Computed values

formula  system  method  remark  shortest Ge-Ge bond distance [Å]  length of the longest germanium–germanium bond [Å]  r(Ge_surf–Al_ads) [Å]
Ge(100)-p(2×2) (clean, buckled dimers)  surface Ge atom (bonded to 4 Ge, and to Al of the adsorbate; 1.6 Å below the adsorbate-free surface's top heavy atom) beside intact adsorbed AlMe3, coverage 0.78 per nm²  r2SCAN+rVV10  at best metastable, as a reacted form is lower  2.48  2.60  2.69